First-principles data

DFT-HSE06 gives LaSmCr2O8 (I-4m2) (remark: 4f levels left out) a calculated least direct gap of 2.20 eV.
DFT-r2SCAN gives Pb2P2O7 (P-1) a gap slope with pressure of 78.2 meV/GPa, a calculated gap slope with log volume of -3.63 eV, a calculated least direct gap slope with log volume of -4.16 eV and a hydrostatic bulk modulus of 46.4 GPa.
DFT-r2SCAN predicts that FeB-type hafnium monosilicide has a mean Bader charge (Hf) of 1.37 e and a mean Bader charge (Si) of -1.37 e.
DFT-r2SCAN gives intermetallic Co$_{3}$Pt$_{12}$Zn (#123) a resistivity times mean free path along worst axis of 9.28 ×10⁻¹⁶ Ω m² and a spin polarisation of current of 23 %.